[MS0] Sb6STe8 (Cm), atomically thin sheet, 2 layers (remark: doubtful): electron affinity = 4.6 eV
[DFT-r2SCAN] RbLuO2 (P63/mmc), (11-20) surface, 8.5 Å film: electron affinity = 0.8 eV